diamond cubic Si in Fd-3m, Au on Si's site next to interstitial Cr, charge 0, spin 3/2, about C3v symmetry, nucleus: Si with 4 Si at 2.32 to 2.42 Å and 1 Cr at 2.51 Å, 2.51 Å from the atom with the most spin, mean of 3 alike
functional: HSE06
remark: may be spin-contaminated; sensitive to the k-mesh; the isotropic part lacks core polarization
isotropic hyperfine constant a(²⁹Si): 9.58 MHz
²⁹Si dipolar hyperfine coupling T (A∥ = a_iso + 2T): 1.39 MHz

3C-silicon carbide, nearest-neighbor Al_Si–C_Si pair, 3C polytype, charge 0, spin 1/2, about Cs symmetry, nucleus: Si with 4 C at 1.86 to 1.94 Å, 1.94 Å from the atom with the most spin, mean of 2 alike
functional: PBEsol on HSE06 geometries
remark: the isotropic part lacks core polarization
isotropic hyperfine constant a(²⁹Si): 12.8 MHz
²⁹Si dipolar hyperfine coupling T (A∥ = a_iso + 2T): -1.00 MHz